Simulation summary

[HSE06] Ba₂HN (P-3m1, no. 164) (remark: without LO-TO splitting): highest zone-center phonon frequency = 685 cm-1
[HSE06] AuCu₄Hf (F-43m, no. 216), -1% equibiaxial strain in (001) (remark: without LO-TO splitting): highest zone-center phonon frequency = 333 cm-1
[PBEsol] NPS₂Y₄ (P2/m, no. 10): bulk modulus = 108 GPa
[PBEsol] Cl₄Cs₂InNa (P2/m, no. 10): transverse speed of sound in a polycrystal = 1.462 km/s, elastic Debye temperature = 151.7 K
[PET-OMAD-S (machine-learned potential)] Al₅Ir₄Rh (P4/m, no. 83): elastic constant C44 = 127.7 GPa, Poisson's ratio (Hill average) = 0.284, longitudinal speed of sound in a polycrystal = 5.410 km/s, transverse speed of sound in a polycrystal = 2.972 km/s, elastic Debye temperature = 416.3 K
[rev-vdW-DF2] CuZn₆Zr₂ (P6/mmm, no. 191) (remark: doubtful: it includes the strain energy of another functional's geometry): formation energy = -0.17 eV/atom
[SOGGA] BeS₂SeZn₂ (I-4m2, no. 119): static dielectric constant = 9.0
[HSE06] As₂Na₂Th (P-3m1, no. 164): theoretical band gap = 1.78 eV